reaction 1/2 [RhCl(CO)2]2(g) + 2 SiH2I2(g) → RhSi(s) + SiI4(g) + 2 CO(g) + 3/2 H2(g) + HCl(g) by RPBE//rev-vdW-DF2 (remark: this method missed its lab check, putting depositions too far uphill) -> electronic reaction energy 0.21 eV, reaction free energy with each gas at 1 bar (200 °C) -1.60 eV, reaction free energy with each gas at 1 bar (300 °C) -1.95 eV, reaction free energy with each gas at 1 bar (400 °C) -2.29 eV
the reaction Ir(C2H4)2(acac)(g) + 16 H2O(g) → Ir(s) + 9 CO2(g) + 47/2 H2(g), acac: acetylacetonate by RPBE//rev-vdW-DF2 (remark: this method missed its lab check, putting depositions too far uphill) -> electronic reaction energy 6.50 eV, reaction free energy with each gas at 1 bar (200 °C) -5.76 eV, reaction free energy with each gas at 1 bar (300 °C) -7.44 eV, reaction free energy with each gas at 1 bar (400 °C) -9.18 eV
the reaction Co(CO)3(NO)(g) + 3 H2O(g) → Co(s) + 3 CO2(g) + 3 H2(g) + NO(g) by optB88-vdW//rev-vdW-DF2 (remark: this method missed its lab check, putting depositions too far uphill) -> electronic reaction energy 1.48 eV, reaction free energy with each gas at 1 bar (200 °C) -0.49 eV, reaction free energy with each gas at 1 bar (300 °C) -0.79 eV, reaction free energy with each gas at 1 bar (400 °C) -1.09 eV
reaction Sc(Me-amd)Cp2(g) + 4 Al(CH3)3(g) → Al3Sc(s) + AlCp(g) + CpH(g) + CH3NCCH2(g) + 6 C2H4(g) + HCN(g) + 7 H2(g), Me-amd: N,N'-dimethylacetamidinate by optB88-vdW//rev-vdW-DF2 (remark: this method missed its lab check, putting depositions too far uphill) -> electronic reaction energy 13.18 eV, reaction free energy with each gas at 1 bar (200 °C) 5.19 eV, reaction free energy with each gas at 1 bar (300 °C) 3.82 eV, reaction free energy with each gas at 1 bar (400 °C) 2.46 eV